{"compound": "ZrPtAuIn", "space_group": "F-43m", "method": "DFT-r2SCAN", "E_f [eV/atom]": -0.72}
{"compound": "C8H11N3O3S", "space_group": "P-1", "method": "r²SCAN+rVV10", "E_f [eV/atom]": -0.27}